Calculated properties

With revPBE, we obtain for LaCuPCl in R3m a hole eff. mass (directional harmonic avg.) of 1.602 m₀.
With MS2, we obtain for SnGe3Te4 in Cm, no. 8 a hole eff. mass (directional harmonic avg.) of 0.194 m₀.
Calculations on ZnSn3O4 in I4mm, no. 107 (+2% strain along [001], no Poisson relaxation) with PBE+D3(BJ) yield a hole eff. mass (directional harmonic avg.) of 1.161 m₀, a ΔE vs. the undeformed cell of 0.411 meV atom⁻¹ and a uniaxial stress (tension positive) of 0.645 GPa.
Calculations on GeSiN2O in Cm, no. 8 (ε_biax = -1.5% in the (001) plane, all other strains zero) with LDA (remark: doubtful) yield a hole eff. mass (directional harmonic avg.) of 3.591 m₀.